Simulation summary

According to TASK on r2SCAN geometries, InGaZnO4 (R3m) with [Nb_In] = 7.7×10²⁰ cm⁻³ (6.25% of all In sites) (Ga and Zn each in their own layers, supercell of neutral dopants, lattice constants from undoped r2SCAN, 3m dopant site, SOC not included) (remark: not checked against measurements; another form is close in energy, and other methods may prefer it; one dopant per cell can't show mixed charge states; dopant states pin the Fermi level, so the carrier count is an estimate) has a number of free electrons per dopant of 0.82.
At the r2SCAN ΔSCF on r2SCAN+rVV10 geometries level, an N atom (in a molecule with no bond to the surface; bonded to 2 C and Hf; accepting an H bond from N; one of 4 alike) of intact adsorbed Hf(NMe2)4 on β-Si3N4(0001) with 6.0 NH2 and 6.0 NH per nm² (coverage 0.67 per nm²) (remark: not checked against measurements) shows a core-level N 1s binding-energy shift (relative to N bonded to 2 C and Hf in gaseous Hf(NMe2)4) of -0.70 eV, an initial-state part of the N 1s shift (relative to N bonded to 2 C and Hf in gaseous Hf(NMe2)4) of 0.14 eV and a final-state (screening) part of the N 1s shift (relative to N bonded to 2 C and Hf in gaseous Hf(NMe2)4) of -0.84 eV.
According to HSE06, a nearest-neighbor Al(C)–C(i) pair in diamond (C) (charge 0, spin 1/2, about C1 symmetry, nucleus: C with 4 C at 1.52 to 1.56 Å, 2.26 Å from the atom with the most spin) has an isotropic ¹³C hyperfine coupling a of 40.2 MHz, an axial ¹³C hyperfine coupling b (A∥ = a + 2b) of 3.94 MHz, a net spin on the atom (in its Voronoi cell) of 0.034 electrons, a net s spin on the atom (in its PAW sphere) of 0.006 electrons and a net p spin on the atom (in its PAW sphere) of 0.018 electrons.
At the PBEsol at r2SCAN's lattice level, a nearest-neighbor C(P)–V(P) pair in zinc-blende InP (F-43m, no. 216) (charge 0, C1 symmetry, local vibrational mode: the 3rd highest of 3, mainly a stretch of In-C) shows a harmonic wavenumber (64-site cell, one k-point) of 463 cm-1.
According to HSE06, an O vacancy with added H near the interface of orthorhombic Hf0.5Zr0.5O2(100) on amorphous SiO2 (1.8 Å into the orthorhombic Hf0.5Zr0.5O2 from interface 2) (remark: one site in one model) has a net spin moment (charge state -1) of 0.00 μB, a length of the H atom's shortest bond, to Zr (charge state -1) of 2.053 Å and an intrinsic atomic orbital (IAO) charge of the H atom (charge state -1) of -0.24 e.
According to rev-vdW-DF2, the elementary step cyclo[C(CH3)CH2CH2CH2CH]* → cyclo[C(CH3)CH2CH2CHCH]* + H* on the Hf/N-terminated HfN(100) surface (remark: not checked against measurements) has a reaction energy (each species adsorbed separately) of -0.20 eV.
At the PBEsol + defect scattering theory level, interstitial O next to a vacancy of Si in Ni2Si (Pnma) (remark: not checked against measurements) shows a residual resistivity in the dilute limit (averaged over directions) of 34.8 μΩ cm per at.%.
At the r2SCAN+rVV10//rev-vdW-DF2 level, CH2CH2I adsorbed on Rh(111) precovered with 6.0 Cl per nm² (1.01 nm² cell) (remark: the same calculation in rev-vdW-DF2 missed its lab check on clean surfaces; the slab's lower magnetic state isn't used) shows a formation energy (against CH4(g), HI(g) and H2(g)) of 1.17 eV.
At the harmonic transition-state theory on optB88-vdW//rev-vdW-DF2 level, the surface reaction between RuCl2(CO)3* and BH2* giving RuCl(CO)3* and BH2Cl* on ruthenium (0001) (remark: the same calculation in rev-vdW-DF2 missed its lab check on barriers; a ligand is bound by another atom than usual; only an estimate, as no saddle converged) shows a log10 of the backward rate constant in s⁻¹ (300 °C, per site at unit coverages) of 6.0.
According to r2SCAN+rVV10, ZrO2:(Ca,W) in the polar Pca2₁ phase, on 6.25% and 6.25% of cation sites respectively (cell relaxed to zero stress, single Zr28Ca2W2O64 SQS, lowest-energy polarization inversion path found with no imposed uniformity, 32 f.u.) has a volume per cation site (at the transition state) of 34.45 Å³ and a theoretical band gap (at the transition state) of 3.1 eV.
According to r2SCAN molecular dynamics, one impact of a neutral 50 eV Ar atom on adsorbate-free Mo(110) (impact along the surface normal, target point offset 0.1 Å from the highest Mo, initial lateral distances 0.10 Å to top Mo and 1.47 Å to subsurface Mo (2.1 Å deep), substrate temperature 0 K, depths referenced to the highest host atom, positive inward) (remark: one trajectory, not a mean) has a distance from the projectile to its nearest atom (at 28.3 fs) of 2.05 Å, a distance from the projectile to its nearest atom (at 38.2 fs) of 3.30 Å, a distance from the projectile to its nearest atom (at 46.9 fs) of 3.70 Å, a distance from the projectile to its nearest atom (at 55.6 fs) of 4.16 Å and a distance from the projectile to its nearest atom (at 64.3 fs) of 4.67 Å.
At the r2SCAN level, F on C's site next to Si on C's site in 4H-SiC (P63mc) (in its lowest form at each charge) (remark: not checked against measurements) shows a relaxation volume (charge +1, Fermi level at the valence band top) of 18.8 Å³, a relaxation volume (charge +1, Fermi level at the conduction band bottom) of 19.2 Å³, a slope of the formation energy with tensile biaxial strain in the (001) plane (charge +1, Fermi level at the valence band top) of -450 meV/%, a slope of the formation energy with tensile strain under uniaxial stress along [100] (charge +1, Fermi level at the valence band top, minimum over orientations) of -281 meV/% and a slope of the formation energy with tensile strain under uniaxial stress along [100] (charge +1, Fermi level at the valence band top, maximum over orientations) of -9 meV/%.
According to rev-vdW-DF2, the band of the Mo-Cl stretch of Cl bonded to Mo (one mode per cell) at the reacting site after the step MoO2Cl2 → MoO2Cl* + Cl* on bare copper (100) substrate (1.0 nm² per periodic cell) (remark: not checked against measurements; the product may have lower forms) has an infrared intensity (per cell, field normal to the surface) of 33 km/mol.
According to rev-vdW-DF2, a parallel bilayer of GaS sliding from AbbA BccB to AbbA CaaC stacking (at -2% biaxial strain, sites lettered from the bottom, anions in capitals) (remark: not checked against measurements; this method probably binds layers somewhat too strongly) has an interlayer binding energy of 16.07 meV/Å², a sliding barrier of 12.03 meV per unit cell and a sliding barrier per area of 1.116 meV/Å².
At the LAK on r2SCAN geometries level, an O atom (bonded to 2 In, 1 Ga and 1 Zn at 1.97 to 2.18 Å) in amorphous oxide with a metal composition of In:Ga:Zn = 3:2:1 (quenched sample no. 5, free of defects) (remark: such values missed their lab check; a learned potential made the glass) shows a quadrupole coupling C_Q of ¹⁷O of -2.17 MHz.
According to harmonic transition-state theory on rev-vdW-DF2, the reaction AlH(CH3)2* → AlH(CH3)* + CH3* on Al/Ru-terminated RuAl(110) (remark: this method missed its lab check on barriers; it probably has a faster way to split; the saddle is mainly another motion than the bond's breaking) has a log10 of the forward rate constant in s⁻¹ (200 °C) of 12.1, a log10 of the forward rate constant in s⁻¹ (300 °C) of 12.2, a log10 of the forward rate constant in s⁻¹ (400 °C) of 12.3, a log10 of the backward rate constant in s⁻¹ (300 °C, per site at unit coverages) of 8.3 and a log10 of the reaction probability per collision from the gas (300 °C) of 0.0.